Relaxed structures from a DFT study of Al on Ir's site at the 1/2⟨110⟩ 60° dislocation in Ir (Fm-3m)

They can include metastable forms and reference structures, such as a clean host or a free molecule. Learned potentials proposed many of the starting structures, and made any amorphous part.

The defect in the dipole's cell (AlIr629), relaxed in PBEsol with the first 420 atoms held:
630
Lattice="41.2196 0 -0.6772 1.2199 26.5685 0.7014 0 0 8.1259" pbc="T T T"
Ir 29.19 1.041 -0.292
Ir 24.336 1.26 -0.314
Ir 35.643 3.057 -0.193
Ir 30.854 3.17 -0.224
Ir 26.027 3.374 -0.24
Ir 32.51 5.323 -0.163
Ir 27.737 5.492 -0.171
Ir 22.82 5.698 -0.175
Ir 40.429 3.069 -0.131
Ir 37.247 5.254 -0.142
Ir 34.148 7.5 -0.118
Ir 38.822 7.468 -0.115
Ir 29.502 7.641 -0.119
Ir 24.94 7.872 -0.109
Ir 20.484 8.04 -0.073
Ir 26.536 10.019 -0.053
Ir 16.011 7.983 0.024
Ir 21.998 10.23 -0.01
Ir 28.119 12.183 -0.007
Ir 23.564 12.403 0.025
Ir 17.475 10.246 0.074
Ir 19.005 12.484 0.07
Ir 25.146 14.57 0.064
Ir 15.953 14.682 0.139
Ir 20.551 14.695 0.09
Ir 22.118 16.889 0.12
Ir 12.946 10.178 0.213
Ir 14.444 12.432 0.158
Ir 11.351 14.57 0.23
Ir 23.715 19.074 0.159
Ir 25.382 21.24 0.206
Ir 11.497 7.925 0.259
Ir 9.859 12.287 0.304
Ir 27.056 23.379 0.269
Ir 28.732 25.497 0.338
Ir 23.893 25.694 0.313
Ir 8.376 9.992 0.387
Ir 5.27 12.09 0.448
Ir 6.76 14.384 0.36
Ir 2.274 7.549 0.544
Ir 6.922 7.704 0.468
Ir 3.773 9.811 0.503
Ir 2.463 0.949 0.604
Ir 3.997 3.19 0.607
Ir 0.762 5.301 0.563
Ir 5.506 5.436 0.586
Ir 7.292 1.122 0.678
Ir 8.803 3.365 0.669
Ir 10.305 5.602 0.677
Ir 12.145 1.304 0.775
Ir 17.028 1.386 0.948
Ir 13.699 3.519 0.879
Ir 21.9 1.357 1.022
Ir 18.641 3.585 1.041
Ir 26.766 1.15 1.052
Ir 33.252 3.097 1.143
Ir 28.447 3.265 1.122
Ir 23.597 3.489 1.104
Ir 15.245 5.711 1.092
Ir 38.034 3.048 1.187
Ir 34.88 5.274 1.2
Ir 39.614 5.263 1.228
Ir 30.131 5.398 1.186
Ir 25.317 5.599 1.183
Ir 20.22 5.746 1.175
Ir 36.484 7.469 1.239
Ir 41.159 7.496 1.235
Ir 31.819 7.558 1.235
Ir 27.206 7.746 1.238
Ir 18.258 8.008 1.315
Ir 22.705 7.995 1.259
Ir 28.818 9.905 1.289
Ir 24.265 10.141 1.319
Ir 19.733 10.259 1.379
Ir 25.842 12.299 1.363
Ir 21.284 12.469 1.398
Ir 22.851 14.649 1.43
Ir 6.988 25.452 1.382
Ir 13.752 7.978 1.495
Ir 15.216 10.219 1.49
Ir 16.726 12.467 1.462
Ir 13.652 14.636 1.533
Ir 18.251 14.704 1.465
Ir 24.428 16.827 1.468
Ir 15.171 16.891 1.512
Ir 19.802 16.921 1.481
Ir 12.038 19.034 1.535
Ir 26.037 19 1.513
Ir 16.707 19.131 1.51
Ir 21.382 19.122 1.511
Ir 8.789 21.141 1.481
Ir 13.537 21.285 1.504
Ir 18.272 21.353 1.531
Ir 10.291 23.387 1.456
Ir 15.081 23.522 1.514
Ir 11.82 25.629 1.454
Ir 12.154 12.372 1.579
Ir 9.054 14.484 1.645
Ir 10.546 16.768 1.584
Ir 7.398 18.868 1.626
Ir 23.007 21.306 1.554
Ir 24.653 23.467 1.613
Ir 19.867 23.557 1.579
Ir 16.652 25.742 1.564
Ir 21.483 25.749 1.647
Ir 9.222 7.81 1.74
Ir 10.664 10.097 1.656
Ir 7.565 12.187 1.735
Ir 26.309 25.604 1.682
Ir 6.079 9.893 1.807
Ir 1.602 3.119 1.934
Ir 3.131 5.362 1.928
Ir 4.603 7.618 1.871
Ir 4.875 1.031 1.997
Ir 6.399 3.274 1.99
Ir 7.892 5.521 1.958
Ir 9.719 1.218 2.072
Ir 11.224 3.461 2.081
Ir 14.583 1.353 2.225
Ir 19.468 1.397 2.347
Ir 16.165 3.555 2.34
Ir 12.782 5.647 2.277
Ir 29.19 1.041 2.416
Ir 24.336 1.26 2.395
Ir 21.138 3.581 2.435
Ir 35.643 3.057 2.515
Ir 30.854 3.17 2.485
Ir 26.027 3.374 2.469
Ir 32.51 5.323 2.546
Ir 27.737 5.492 2.538
Ir 17.706 5.741 2.507
Ir 22.82 5.698 2.534
Ir 40.429 3.069 2.577
Ir 37.247 5.254 2.567
Ir 34.148 7.5 2.59
Ir 38.822 7.468 2.594
Ir 29.502 7.641 2.589
Ir 24.94 7.872 2.6
Ir 20.484 8.04 2.636
Ir 16.011 7.983 2.732
Ir 26.536 10.019 2.656
Ir 21.998 10.23 2.698
Ir 28.119 12.183 2.702
Ir 23.564 12.403 2.733
Ir 17.475 10.246 2.783
Ir 19.005 12.484 2.778
Ir 25.146 14.57 2.772
Ir 15.953 14.682 2.848
Ir 20.551 14.695 2.799
Ir 17.486 16.921 2.847
Ir 22.118 16.889 2.828
Ir 11.166 21.22 2.848
Ir 7.888 23.301 2.78
Ir 12.688 23.464 2.837
Ir 9.407 25.544 2.772
Ir 12.946 10.178 2.922
Ir 14.444 12.432 2.867
Ir 11.351 14.57 2.938
Ir 12.857 16.839 2.896
Ir 9.711 18.96 2.923
Ir 14.371 19.093 2.871
Ir 19.045 19.142 2.863
Ir 23.715 19.074 2.867
Ir 25.382 21.24 2.915
Ir 15.905 21.333 2.87
Ir 20.639 21.343 2.898
Ir 17.475 23.554 2.904
Ir 14.233 25.7 2.857
Ir 11.497 7.925 2.968
Ir 9.859 12.287 3.013
Ir 8.244 16.68 2.993
Ir 27.056 23.379 2.977
Ir 22.258 23.529 2.953
Ir 28.732 25.497 3.046
Ir 23.893 25.694 3.022
Ir 19.07 25.762 2.969
Ir 8.376 9.992 3.096
Ir 6.76 14.384 3.069
Ir 6.922 7.704 3.177
Ir 3.773 9.811 3.212
Ir 5.27 12.09 3.156
Ir 2.463 0.949 3.312
Ir 3.997 3.19 3.316
Ir 0.762 5.301 3.272
Ir 5.506 5.436 3.295
Ir 2.274 7.549 3.253
Ir 7.292 1.122 3.386
Ir 8.803 3.365 3.377
Ir 10.305 5.602 3.386
Ir 12.145 1.304 3.484
Ir 13.699 3.519 3.587
Ir 17.028 1.386 3.657
Ir 21.9 1.357 3.731
Ir 18.641 3.585 3.749
Ir 26.766 1.15 3.761
Ir 28.447 3.265 3.831
Ir 23.597 3.489 3.813
Ir 15.245 5.711 3.801
Ir 38.034 3.048 3.895
Ir 33.252 3.097 3.852
Ir 34.88 5.274 3.908
Ir 39.614 5.263 3.937
Ir 30.131 5.398 3.894
Ir 25.317 5.599 3.892
Ir 20.22 5.746 3.883
Ir 36.484 7.469 3.947
Ir 41.159 7.496 3.944
Ir 31.819 7.558 3.943
Ir 27.206 7.746 3.947
Ir 18.258 8.008 4.023
Ir 22.705 7.995 3.968
Ir 28.818 9.905 3.998
Ir 24.265 10.141 4.028
Ir 19.733 10.259 4.088
Ir 25.842 12.299 4.071
Ir 21.284 12.469 4.106
Ir 22.851 14.649 4.139
Ir 6.988 25.452 4.091
Ir 13.752 7.978 4.203
Ir 15.216 10.219 4.199
Ir 16.726 12.467 4.17
Ir 13.652 14.636 4.241
Ir 18.251 14.704 4.174
Ir 24.428 16.827 4.177
Ir 15.171 16.891 4.221
Ir 19.802 16.921 4.19
Ir 12.038 19.034 4.244
Ir 26.037 19 4.222
Ir 16.707 19.132 4.218
Ir 21.382 19.122 4.219
Ir 8.789 21.141 4.19
Ir 13.537 21.285 4.213
Ir 18.272 21.353 4.239
Ir 10.291 23.387 4.164
Ir 15.081 23.522 4.222
Ir 11.82 25.629 4.163
Ir 12.154 12.372 4.288
Ir 10.546 16.768 4.292
Ir 7.398 18.868 4.335
Ir 23.007 21.306 4.263
Ir 24.653 23.467 4.322
Ir 19.867 23.557 4.287
Ir 16.652 25.742 4.273
Ir 9.222 7.81 4.449
Ir 10.664 10.097 4.365
Ir 7.565 12.187 4.444
Ir 9.054 14.484 4.353
Ir 26.309 25.604 4.39
Ir 21.483 25.749 4.355
Ir 6.079 9.893 4.516
Ir 1.602 3.119 4.642
Ir 3.131 5.362 4.637
Ir 4.603 7.618 4.579
Ir 4.875 1.031 4.705
Ir 6.399 3.274 4.699
Ir 7.892 5.521 4.667
Ir 9.719 1.218 4.78
Ir 11.224 3.461 4.79
Ir 14.583 1.353 4.933
Ir 16.165 3.555 5.048
Ir 12.782 5.647 4.985
Ir 29.19 1.041 5.125
Ir 24.336 1.26 5.103
Ir 19.468 1.397 5.056
Ir 21.138 3.581 5.144
Ir 35.643 3.057 5.224
Ir 30.854 3.17 5.194
Ir 26.027 3.374 5.178
Ir 27.737 5.492 5.246
Ir 17.706 5.741 5.216
Ir 22.82 5.698 5.243
Ir 40.429 3.069 5.286
Ir 32.51 5.323 5.254
Ir 37.247 5.254 5.275
Ir 34.148 7.5 5.299
Ir 38.822 7.468 5.302
Ir 29.502 7.641 5.298
Ir 24.94 7.872 5.308
Ir 20.484 8.04 5.344
Ir 16.011 7.983 5.441
Ir 26.536 10.019 5.365
Ir 21.998 10.23 5.407
Ir 28.119 12.183 5.411
Ir 23.564 12.403 5.442
Ir 17.475 10.246 5.492
Ir 19.005 12.484 5.487
Ir 25.146 14.57 5.481
Ir 20.551 14.695 5.508
Ir 22.118 16.889 5.537
Ir 7.888 23.301 5.489
Ir 12.688 23.464 5.546
Ir 9.407 25.544 5.481
Ir 12.946 10.178 5.63
Ir 14.444 12.432 5.576
Ir 11.351 14.57 5.647
Ir 15.953 14.682 5.556
Ir 12.857 16.839 5.605
Ir 17.486 16.921 5.556
Ir 9.711 18.96 5.631
Ir 14.371 19.093 5.58
Ir 19.045 19.142 5.572
Ir 23.715 19.074 5.576
Ir 11.166 21.22 5.557
Ir 25.382 21.24 5.623
Ir 15.905 21.333 5.579
Ir 20.639 21.343 5.607
Ir 17.475 23.554 5.613
Ir 14.233 25.7 5.565
Ir 11.497 7.925 5.676
Ir 9.859 12.287 5.722
Ir 8.244 16.68 5.702
Ir 27.056 23.379 5.686
Ir 22.258 23.529 5.662
Ir 23.893 25.694 5.73
Ir 19.07 25.762 5.678
Ir 8.376 9.992 5.804
Ir 6.76 14.384 5.778
Ir 28.732 25.497 5.755
Ir 6.922 7.704 5.885
Ir 3.773 9.811 5.921
Ir 5.27 12.09 5.865
Ir 2.463 0.949 6.021
Ir 3.997 3.19 6.024
Ir 0.762 5.301 5.981
Ir 5.506 5.436 6.003
Ir 2.274 7.549 5.961
Ir 7.292 1.122 6.095
Ir 8.803 3.365 6.086
Ir 10.305 5.602 6.094
Ir 12.145 1.304 6.192
Ir 13.699 3.519 6.296
Ir 17.028 1.386 6.366
Ir 21.9 1.357 6.439
Ir 26.766 1.15 6.47
Ir 28.447 3.265 6.539
Ir 23.597 3.489 6.521
Ir 18.641 3.585 6.458
Ir 15.245 5.711 6.509
Ir 38.034 3.048 6.604
Ir 33.252 3.097 6.561
Ir 34.88 5.274 6.617
Ir 39.614 5.263 6.645
Ir 30.131 5.398 6.603
Ir 25.317 5.599 6.6
Ir 20.22 5.746 6.592
Ir 36.484 7.469 6.656
Ir 41.159 7.496 6.652
Ir 31.819 7.558 6.652
Ir 27.206 7.746 6.655
Ir 18.258 8.008 6.732
Ir 22.705 7.995 6.677
Ir 28.818 9.905 6.707
Ir 24.265 10.141 6.737
Ir 19.733 10.259 6.796
Ir 25.842 12.299 6.78
Ir 21.284 12.469 6.815
Ir 22.851 14.649 6.848
Ir 6.988 25.452 6.799
Ir 13.752 7.978 6.912
Ir 15.216 10.219 6.908
Ir 16.726 12.467 6.879
Ir 18.251 14.704 6.882
Ir 24.428 16.827 6.886
Ir 15.171 16.891 6.929
Ir 19.802 16.921 6.899
Ir 26.037 19 6.931
Ir 16.707 19.132 6.927
Ir 21.382 19.122 6.928
Ir 8.789 21.141 6.899
Ir 13.537 21.285 6.922
Ir 18.272 21.353 6.948
Ir 10.291 23.387 6.873
Ir 15.081 23.522 6.931
Ir 11.82 25.629 6.871
Ir 12.154 12.372 6.997
Ir 13.652 14.636 6.95
Ir 10.546 16.768 7.001
Ir 7.398 18.868 7.043
Ir 12.038 19.034 6.952
Ir 23.007 21.306 6.971
Ir 24.653 23.467 7.03
Ir 19.867 23.557 6.996
Ir 16.652 25.742 6.982
Ir 10.664 10.097 7.074
Ir 9.054 14.484 7.062
Ir 26.309 25.604 7.099
Ir 21.483 25.749 7.064
Ir 9.222 7.81 7.158
Ir 6.079 9.893 7.224
Ir 7.565 12.187 7.153
Ir 3.131 5.362 7.346
Ir 4.603 7.618 7.288
Ir 4.875 1.031 7.414
Ir 1.602 3.119 7.351
Ir 6.399 3.274 7.407
Ir 7.892 5.521 7.376
Ir 9.719 1.218 7.489
Ir 11.224 3.461 7.498
Ir 14.583 1.353 7.642
Ir 12.782 5.647 7.694
Ir 19.468 1.397 7.765
Ir 16.165 3.555 7.757
Ir 21.138 3.581 7.852
Ir 17.706 5.741 7.925
Ir 7.888 23.301 8.198
Ir 9.407 25.544 8.19
Ir 12.857 16.839 8.313
Ir 17.486 16.921 8.265
Ir 9.711 18.96 8.34
Ir 14.371 19.093 8.289
Ir 19.045 19.142 8.28
Ir 11.166 21.22 8.266
Ir 15.905 21.333 8.287
Ir 20.639 21.343 8.316
Ir 12.688 23.464 8.254
Ir 17.475 23.554 8.321
Ir 14.233 25.7 8.274
Ir 8.244 16.68 8.411
Ir 22.258 23.529 8.371
Ir 19.07 25.762 8.387
Ir 34.021 0.872 -0.26
Ir 38.847 0.854 -0.191
Ir 35.734 9.692 -0.086
Ir 40.367 9.699 -0.111
Ir 31.114 9.811 -0.073
Ir 37.291 11.904 -0.065
Ir 38.823 14.133 -0.057
Ir 40.325 16.387 -0.078
Ir 41.791 18.63 -0.059
Ir 32.695 11.989 -0.033
Ir 34.263 14.144 0.001
Ir 29.71 14.353 0.036
Ir 35.825 16.324 0.026
Ir 31.295 16.514 0.08
Ir 26.729 16.742 0.108
Al 37.295 18.631 0.106
Ir 32.887 18.656 0.137
Ir 28.344 18.904 0.157
Ir 35.213 20.866 0.216
Ir 30.179 21.05 0.211
Ir 40.238 20.882 0.272
Ir 36.841 22.997 0.34
Ir 31.899 23.16 0.285
Ir 3.661 16.477 0.442
Ir 38.458 25.212 0.429
Ir 33.595 25.281 0.366
Ir 2.171 14.213 0.514
Ir 41.783 23.072 0.464
Ir 0.67 11.954 0.551
Ir 36.431 0.846 1.121
Ir 31.609 0.943 1.074
Ir 33.419 9.736 1.275
Ir 38.051 9.682 1.258
Ir 34.991 11.918 1.309
Ir 39.591 11.91 1.26
Ir 30.401 12.073 1.333
Ir 36.548 14.123 1.332
Ir 41.1 14.163 1.252
Ir 38.071 16.361 1.325
Ir 2.135 25.277 1.276
Ir 31.986 14.24 1.374
Ir 27.431 14.468 1.405
Ir 33.561 16.405 1.411
Ir 39.507 18.623 1.373
Ir 3.98 20.983 1.361
Ir 5.483 23.21 1.393
Ir 29.017 16.633 1.451
Ir 35.115 18.567 1.474
Ir 30.623 18.785 1.502
Ir 32.638 20.939 1.567
Ir 37.8 20.858 1.606
Ir 27.769 21.152 1.564
Ir 29.471 23.273 1.631
Ir 5.949 16.579 1.709
Ir 34.348 23.047 1.658
Ir 39.33 23.05 1.741
Ir 36.028 25.215 1.747
Ir 31.16 25.386 1.703
Ir 4.465 14.288 1.793
Ir 2.834 18.654 1.845
Ir 40.912 25.244 1.844
Ir 0.05 0.885 1.907
Ir 1.461 9.748 1.894
Ir 2.971 12.012 1.859
Ir 1.378 16.413 1.883
Ir 34.021 0.872 2.449
Ir 1.48 20.938 2.422
Ir 38.848 0.855 2.518
Ir 35.734 9.691 2.623
Ir 40.366 9.704 2.599
Ir 31.113 9.81 2.636
Ir 37.291 11.894 2.643
Ir 40.329 16.387 2.632
Ir 41.797 18.628 2.636
Ir 32.692 11.982 2.677
Ir 38.826 14.122 2.653
Ir 34.266 14.155 2.707
Ir 29.71 14.351 2.744
Ir 35.826 16.354 2.732
Ir 3.048 23.112 2.676
Ir 4.559 25.356 2.696
Ir 31.29 16.509 2.788
Ir 26.729 16.742 2.816
Ir 37.299 18.581 2.825
Ir 32.865 18.651 2.843
Ir 6.396 21.055 2.813
Ir 28.348 18.905 2.868
Ir 35.227 20.867 2.924
Ir 30.176 21.047 2.92
Ir 40.234 20.884 2.98
Ir 31.899 23.16 2.994
Ir 3.662 16.478 3.15
Ir 5.101 18.756 3.077
Ir 36.831 23.013 3.051
Ir 38.463 25.215 3.137
Ir 33.595 25.282 3.074
Ir 2.17 14.213 3.221
Ir 41.777 23.075 3.172
Ir 0.671 11.953 3.259
Ir 36.431 0.847 3.83
Ir 31.608 0.942 3.783
Ir 33.42 9.736 3.984
Ir 38.051 9.677 3.968
Ir 34.991 11.923 4.016
Ir 39.587 11.923 3.97
Ir 30.4 12.073 4.043
Ir 36.546 14.118 4.04
Ir 41.105 14.163 3.959
Ir 38.085 16.344 4.043
Ir 2.132 25.276 3.986
Ir 31.987 14.24 4.083
Ir 27.432 14.468 4.114
Ir 33.557 16.405 4.122
Ir 39.545 18.621 4.101
Ir 3.977 20.98 4.07
Ir 5.481 23.209 4.102
Ir 29.017 16.636 4.16
Ir 35.083 18.574 4.184
Ir 30.642 18.786 4.216
Ir 32.639 20.941 4.273
Ir 37.767 20.854 4.31
Ir 27.769 21.152 4.273
Ir 29.472 23.274 4.339
Ir 5.947 16.579 4.418
Ir 34.339 23.051 4.365
Ir 31.159 25.387 4.412
Ir 4.465 14.288 4.501
Ir 39.317 23.043 4.452
Ir 36.027 25.214 4.456
Ir 0.049 0.886 4.615
Ir 1.462 9.749 4.603
Ir 2.971 12.012 4.567
Ir 1.38 16.408 4.589
Ir 2.814 18.655 4.562
Ir 40.907 25.242 4.555
Ir 1.47 20.94 5.127
Ir 34.021 0.873 5.158
Ir 38.848 0.855 5.227
Ir 35.734 9.691 5.332
Ir 40.366 9.704 5.304
Ir 31.114 9.811 5.345
Ir 40.335 16.383 5.339
Ir 37.291 11.895 5.352
Ir 32.692 11.982 5.383
Ir 38.827 14.118 5.355
Ir 34.265 14.155 5.42
Ir 35.825 16.355 5.449
Ir 41.803 18.627 5.356
Ir 3.049 23.11 5.385
Ir 4.558 25.355 5.404
Ir 29.71 14.352 5.454
Ir 31.29 16.51 5.5
Ir 26.729 16.742 5.525
Ir 37.309 18.557 5.478
Ir 6.397 21.055 5.521
Ir 32.872 18.657 5.568
Ir 28.346 18.904 5.573
Ir 35.198 20.868 5.632
Ir 30.18 21.048 5.627
Ir 40.222 20.879 5.689
Ir 31.899 23.161 5.702
Ir 5.098 18.759 5.78
Ir 36.823 23.014 5.761
Ir 38.459 25.211 5.846
Ir 33.595 25.282 5.782
Ir 2.171 14.213 5.932
Ir 3.661 16.479 5.858
Ir 41.772 23.071 5.879
Ir 0.67 11.953 5.969
Ir 36.431 0.846 6.538
Ir 31.609 0.942 6.492
Ir 33.419 9.736 6.693
Ir 38.05 9.682 6.677
Ir 34.992 11.92 6.723
Ir 39.591 11.911 6.683
Ir 36.548 14.121 6.746
Ir 41.1 14.163 6.67
Ir 2.131 25.275 6.694
Ir 30.401 12.074 6.752
Ir 31.987 14.241 6.791
Ir 27.431 14.467 6.822
Ir 33.563 16.406 6.833
Ir 38.081 16.358 6.752
Ir 39.513 18.63 6.837
Ir 3.983 20.983 6.781
Ir 5.484 23.211 6.81
Ir 29.017 16.634 6.869
Ir 35.137 18.562 6.905
Ir 30.622 18.786 6.926
Ir 37.759 20.834 7.011
Ir 32.641 20.943 6.984
Ir 27.771 21.152 6.981
Ir 29.472 23.273 7.048
Ir 5.947 16.58 7.126
Ir 34.347 23.053 7.075
Ir 31.159 25.386 7.121
Ir 4.465 14.288 7.209
Ir 39.314 23.043 7.163
Ir 36.028 25.215 7.167
Ir 0.046 0.884 7.323
Ir 1.46 9.748 7.312
Ir 2.971 12.012 7.276
Ir 1.379 16.413 7.3
Ir 2.833 18.655 7.27
Ir 40.904 25.237 7.263
Ir 1.473 20.936 7.833
Ir 3.049 23.111 8.092
Ir 4.559 25.356 8.113
Ir 6.398 21.055 8.23
Ir 5.101 18.757 8.494
